First-principles data

With rev-vdW-DF2//r2SCAN+rVV10, we obtain for the reaction Hf(NMe2)4 → C8H23HfN4* + H* (by C-H scission; Hf(NMe2)4 = tetrakis(dimethylamido)hafnium) at a full inhibitor layer of 3-hexyne (bound by hexyne → C6H9* + ½ H2; 3.4 per nm²) on bare W(110) (1.48 nm² cell) (remark: not checked against measurements; an unconfirmed saddle) an apparent barrier (transition state vs. separated reactants) of 1.19 eV, an activation energy from the adsorbed state of 1.81 eV and a transition-state energy difference between the inhibited and uninhibited surfaces (inhibited − uninhibited, each at its best site) of 4.23 eV.

With HSE06-D3(BJ)//r2SCAN+rVV10, we obtain for the reaction C-H* + RuO4 → C-(RuO4·H)* at a full inhibitor layer of (dimethylamino)trimethylsilane (bound by SiMe3(NMe2) + H* → SiC3H9* + C2H7N; 0.7 per nm²) on methylated amorphous SiO2 with 2.8 Si-CH3/nm² and 1.4 OH/nm² (model of SiOCH) (supercell area of 1.45 nm²) (remark: not checked against measurements; one patch of a glass that a learned potential made; the slab may have a lower form) an apparent barrier (transition state vs. separated reactants) of 0.69 eV, an activation energy from the adsorbed state of 1.37 eV, a transition-state energy difference between the inhibited and uninhibited surfaces (inhibited − uninhibited, each at its best site) of 0.09 eV and a reaction energy to the adsorbed products, relative to the separated reactants of -1.68 eV.

Calculations on the reaction HfCp(NMe2)3 → Hf(C5H5)(NMe2)2* + NMe2* (HfCp(NMe2)3 = (cyclopentadienyl)tris(dimethylamido)hafnium) at a full inhibitor layer of ethanol (bound by EtOH → C2H5O* + ½ H2; 5.7 per nm²), less one molecule per cell, on bare (0001) face of ruthenium (supercell area of 1.57 nm²) with rev-vdW-DF2//r2SCAN+rVV10 (remark: not checked against measurements; an unconfirmed saddle; the inhibitors move aside, over an unknown barrier) yield an apparent barrier (transition state vs. separated reactants) of 1.06 eV, an activation energy from the adsorbed state of 1.65 eV and a transition-state energy difference between the inhibited and uninhibited surfaces (inhibited − uninhibited, each at its best site) of 2.84 eV.

With optB88-vdW//r2SCAN+rVV10, we obtain for the reaction N-H* + MoCl5 → N-MoCl4* + HCl at a full inhibitor layer of benzotriazole (bound by benzotriazole + NH2* → C6H4N3* + NH3; 3.4 per nm²) on non-crystalline Si3N4 with 4.3 surface NH2 and 4.3 surface NH per square nanometer (supercell area of 1.16 nm²) (remark: not checked against measurements; a higher saddle may lie on the way; an unconfirmed saddle; its edge-sharing tetrahedra may be unusually reactive; one patch of a glass that a learned potential made; the slab has a lower form) an apparent barrier (transition state vs. separated reactants) of 1.65 eV, an activation energy from the adsorbed state of 2.57 eV and a transition-state energy difference between the inhibited and uninhibited surfaces (inhibited − uninhibited, each at its best site) of 2.67 eV.

With r2SCAN+rVV10, we obtain for the reaction O-H* + Mo(NtBu)2(NMe2)2 → O-Mo(NtBu)2(NMe2)* + HNMe2 (Mo(NtBu)2(NMe2)2 = bis(tert-butylimido)bis(dimethylamido)molybdenum) at a full inhibitor layer of bis(dimethylamino)dimethylsilane (bound by SiMe2(NMe2)2 + H* → SiC4H12N* + C2H7N; 1.8 per nm²) on OH-terminated amorphous Al2O3 (7.2 OH nm⁻²) (supercell area of 1.11 nm²) (remark: not checked against measurements; an unconfirmed saddle; one patch of a glass that a learned potential made; the slab has a lower form) an apparent barrier (transition state vs. separated reactants) of 0.53 eV and a transition-state energy difference between the inhibited and uninhibited surfaces (inhibited − uninhibited, each at its best site) of 1.71 eV.

With HSE06-D3(BJ)//r2SCAN+rVV10, we obtain for the reaction O-[C4H12NSi]* + Hf(MeCp)2Me(OMe) → O-Hf(MeCp)2(OMe)* + [C4H12NSi]Me (Hf(MeCp)2Me(OMe) = methoxo(methyl)bis(methylcyclopentadienyl)hafnium) at a full inhibitor layer of bis(dimethylamino)dimethylsilane (bound by SiMe2(NMe2)2 + H* → SiC4H12N* + C2H7N; 1.7 per nm²) on OH-terminated amorphous HfO2 (6.7 OH nm⁻²) (supercell area of 1.19 nm²) (remark: not checked against measurements; from a constrained structure, not a true saddle; one patch of a glass that a learned potential made; other bonds change too) an apparent barrier (transition state vs. separated reactants) of 3.25 eV and an activation energy from the adsorbed state of 4.09 eV.